DFT results

At the GGA-PBEsol level, CuCdSn2O6 [R3, no. 146] shows a near-Fermi-level density of states (DOS, window half-width ≈ 0.2 eV) of 0.343 states/eV per atom, a degree of spin polarisation around EF of -99.76 % and a highest spin moment of any atom of 0.620 μ_B.
At the LAK level, TiMo3CN3 [P3m1] (+1.6% biaxial strain in the (0001) plane, other dimensions held) shows a near-Fermi-level density of states (DOS, window half-width ≈ 0.2 eV) of 0.337 states/eV per atom.
According to RPBE, Ti3PdSi4 [Pmmm, no. 47] (at p = 16 GPa) has a near-Fermi-level density of states (DOS, window half-width ≈ 0.2 eV) of 0.590 states/eV per atom.
According to GGA-PBEsol, LiFeP [P4/nmm] (+3% uniaxial strain along [001], other dimensions held) has a near-Fermi-level density of states (DOS, window half-width ≈ 0.2 eV) of 0.521 states/eV per atom, an elastic strain energy of 3.934 meV atom⁻¹ and a uniaxial stress (+ tensile, − compressive) of 3.108 GPa.
According to rVV10, VReSTe3 [P3m1, no. 156] (at p = 3 GPa) has a near-Fermi-level density of states (DOS, window half-width ≈ 0.2 eV) of 0.904 states/eV per atom.
At the GGA-PBE level, KTiOSe [Pmm2] (+0.75% biaxial strain in the (100) plane) shows a near-Fermi-level density of states (DOS, window half-width ≈ 0.2 eV) of 0.506 states/eV per atom, a mean Fermi speed of 1.916 10⁵ m/s, a degree of spin polarisation around EF of 96.65 % and a highest spin moment of any atom of 0.815 μ_B.
According to GGA-PBE, Li2AgBi [Fm-3m, no. 225] has a near-Fermi-level density of states (DOS, window half-width ≈ 0.2 eV) of 0.323 states/eV per atom, a mean Fermi speed of 6.890 10⁵ m/s, a polycrystalline shear modulus in the Voigt-Reuss-Hill approximation of 10.55 GPa, an E_Hill of 29.08 GPa, an elastic stiffness constant C11 of 40.49 GPa and an elastic stiffness constant C12 of 39.28 GPa.
According to GGA-PBE, RbLaMnO3 [Imm2] (at 2 GPa) has a near-Fermi-level density of states (DOS, window half-width ≈ 0.2 eV) of 0.169 states/eV per atom, a degree of spin polarisation around EF of -12.90 % and a highest spin moment of any atom of 3.237 μ_B.